First-principles data

## BiO$_6$Pt$_2$ (space group P$\bar{3}$1m, no. 162)
r2SCAN results
V$_{zz}$ at the Bi nucleus: -12.4 ×10²¹ V/m²
quadrupole asymmetry parameter for bismuth: 0.00
Bi NQCC (absolute value): 126 MHz
max. NQR freq. (Bi): 21.0 MHz
V$_{zz}$ at the O nucleus: -14.4 ×10²¹ V/m²
quadrupole asymmetry parameter for oxygen: 0.07